At the DD-RSH-CAM level, Ba2HfSe4 (I4/mmm) (+1.5% biaxial strain parallel to (001), zero out-of-plane strain) shows a theoretical smallest direct gap of 1.667 eV.
According to PET-MAD-S 1.6 (machine-learned potential), CsLi2Sb (R-3m) has an energy of formation of -0.71 eV per atom.
At the PBEsol level, Rb2TeF4Br2 (I4/mmm) shows a mean electronic relative permittivity of 3.024, a long-wavelength refractive index (mean over directions) of 1.739 and a birefringence (extraordinary less ordinary index) of 0.549.
At the optB86b-vdW level, Cd6S2Te3Se (P1) (using the Hg6S2Te3Se cell parameters) shows a theoretical smallest direct gap of 0.432 eV.
According to MS2, LiNbOsSi (F-43m) has a theoretical smallest direct gap of 1.552 eV.
According to r2SCAN, InGaN2 (R-3m) (pressurized to 1.5 GPa) (remark: doubtful: the pseudopotential, basis or grid may have caused an error) has a lowest optical phonon at the zone centre (negative if imaginary) of 143.5 cm⁻¹.
According to OFR2, YCuSi (P-6m2) (remark: doubtful: it relaxed to a cell whose proportions differ from the given one's by over 8%) has a density of states within about 0.2 eV of the Fermi level of 0.570 states/eV per atom and a mean Fermi velocity of 4.297 10⁵ m/s.
According to LDA, MgHfN2 (R-3m) (pressurized to 2.5 GPa) has a theoretical band gap of 1.08 eV.